{"compound": "bare α-Al2O3(0001)", "system": "ordered monolayer of the amine C10H6F17N (R-NH2 → RNH2*, R = 1H,1H,2H,2H-perfluorodecyl), 2.04 molecules per nm², 2 per cell", "method": "BEEF-vdW on rev-vdW-DF2 geometries", "remark": "not checked against measurements", "reaction energy per molecule relative to the uncoated surface and gas-phase molecules (negative = favorable) [eV]": -2.47}